Calculations on a neutral Mg-site vacancy in Cd1 Hg2 Mg1 Se4 (P3m1, trigonal) (32-atom cell, from the pure elements) with DFT-PBEsol yield a formation energy of 4.5 eV.
With PET-OMat-S (machine-learned potential), we obtain for a neutral Hf-on-Ni antisite defect in Hf1 Ni4 Si2 (P42/mnm, tetragonal) (28-atom cell, from the pure elements) a formation energy of 1.0 eV.